Computed values

We ran DFT-PBE on theta-tantalum(III) nitride and found that its heat of formation is -1.13 eV per atom. In experiments on TaN (phase not stated), the formation enthalpy is -58.2 kcal/mol (298 K).
When Cd3Hg3SSe5 in P3m1 is calculated with PET-OMAD-S (machine-learned potential), the volume per atom is 27.9 A^3/atom.
We ran DFT-PBEsol on Ag3Cu3Sn2 in Pm (under uniaxial strain of +1% in the [001] direction) and found that its volume per atom is 16.1 A^3/atom.
When titanium monoarsenide (TiAs) in Fm-3m is calculated with DFT (LDA) (remark: doubtful: it includes the strain energy of another functional's geometry), the heat of formation is -0.90 eV per atom. Experimentally, TiAs (P63/mmc) has a formation enthalpy of -35.8 kcal/mol (298 K).
We ran DFT (LDA) on HfTiGe2O8 in I-4m2 and found that its heat of formation is -2.75 eV per atom.
When SiGe15 in P3m1 (+2% biaxial strain in the (0001) plane, other dimensions held) is calculated with Tersoff (force field), the strain energy is 10.60 meV per atom and the avg. in-plane stress (+ = tension) is 3.616 GPa.
When GaAl2AsSb2 in Pm is calculated with PW91, the theoretical bandgap is 0.34 eV.
We ran DFT-PBE on fluorite hafnium(IV) oxide and found that its energy relative to the P21/c phase is 80.35 meV per atom.
When 2H-tungsten(IV) telluride is calculated with DFT (LDA), the volume per atom is 24.2 A^3/atom.
We ran PET-OMat-S (machine-learned potential) on Fe7Ni in P-6m2 (-3% uniaxial strain along [0001]) and found that its strain energy is 11.09 meV per atom and its uniaxial stress σ (positive in tension) is -11.84 GPa.
We ran MACE-MPA-0 (machine-learned potential) on IrCoNi2Si4 in Pm (-3% (001) biaxial strain) and found that its volume per atom is 12.3 A^3/atom.
We ran DFT-r2SCAN on a sheet of TaWMoS6 (+2.4% biaxial strain in its plane) and found that its density of states N(E) averaged over approximately EF ± 0.2 eV is 0.228 states/eV per atom, its strain energy is 18.36 meV per atom and its mean in-plane 2D stress (positive = tensile) is 3.827 N/m.